Compound  Symmetry  Theory  Bulk modulus [GPa]
BaAuO2  C2/m  DFT (r2SCAN)  83
rhombohedral AgCuAl2  R3m, #160  DFT (PBEsol)  113
tetragonal Al3Sc2Au2Zn  P-4m2, #115  DFT (PBEsol)  107
Pt7Ag  Fm-3m  hybrid DFT (HSE06)  250
HfRu2Si2  I4/mmm  PET-OMat-S (machine-learned potential)  193
triclinic Ca3At2I4  P-1, #2  rVV10  16
tetragonal SrCaO2  I4_1/amd, #141  rigid-ion Morse (force field)  93
monoclinic VNi5  C2/m, #12  MEAM (force field)  193
rhombohedral Cd3MgS3Se  R3m, #160  DFT (PBEsol)  58
trigonal ZnCd3Te4  P3m1, #156  DFT-LDA  49
rhombohedral Na2SnGeI6  R3, #146  DFT (PBEsol)  19
cubic LiZrRuSb  F-43m, #216  DFT (PBEsol)  147
orthorhombic MgHfNiPd  Cmm2, #35  SevenNet-l3i5 (machine-learned potential)  84
cubic Co3PtSi8  Pm-3m, #221  PET-OMat-S (machine-learned potential)  165
trigonal ScHf2N3  P-3m1, #164  hybrid DFT (HSE06)  260
trigonal La2Ag2SiSn  P3m1, #156  DFT (PBEsol)  75